DFT results

Compound & Symmetry & Functional & Cell volume per atom [Å³ per atom] \\
\hline
EuReO$_4$ & Cmcm, No. 63 & r2SCAN meta-GGA & 13 \\
Mg6Ag5In & Immm & r2SCAN meta-GGA & 19 \\
KNa$_2$PtO$_2$ & Pnnm, No. 58 & r2SCAN meta-GGA & 18 \\
Mg$_2$ZrZn & Pmmm, No. 47 & r2SCAN meta-GGA & 20 \\